Calculated properties

ωB97X-D3(BJ) predicts that the transition state of the gas-phase oxidative addition Ru(PhEt) + H2O → RuH(PhEt)(OH) (singlet path; PhEt: ethylbenzene) has a breaking O–H bond length of 1.24 Å, a MBO of the breaking O–H bond of 0.46, a length of the forming Ru–O bond of 2.10 Å, a Mayer bond order of the forming Ru-O bond of 0.43, a length of the forming Ru–H bond of 1.67 Å and a Mayer bond order of the forming Ru-H bond of 0.56.